RPBE//rev-vdW-DF2 predicts that the reaction Mo((CH3)3CN)2(N(CH3)2)2* → Mo((CH3)3CN)2(CH3NCH2)(N(CH3)2)* + H* on Mo(110) precovered with 1.1 (CH3)3CN per nm² (1.75 nm² surface supercell) (remark: an adsorbed state may be short-lived; the reactant is unbound in this method, so this means little) has an activation barrier from the adsorbed reactant of 0.36 eV. r²SCAN+rVV10//rev-vdW-DF2 predicts that BH<sub>2</sub>F(ads) → BHF(ads) + H(ads) on the Ru(0001) surface (remark: the same calculation in rev-vdW-DF2 missed its lab check; a bond is so stretched that an adsorbate may be little more than its pieces; a reactant or product has no intact minimum) has an activation barrier from the adsorbed reactant of 0.10 eV. optB88-vdW//rev-vdW-DF2 predicts that HCO dissociation to CO + H on Rh(111) with 6.0 preadsorbed CO per nm² (1.01 nm² surface supercell) (remark: the same calculation in rev-vdW-DF2 missed its lab check on clean surfaces' barriers) has an activation barrier from the adsorbed reactant of 0.52 eV, a reverse activation barrier from the separately adsorbed products of 1.35 eV and an energy of the transition state less that on the clean surface, both relative to the gas of 0.10 eV.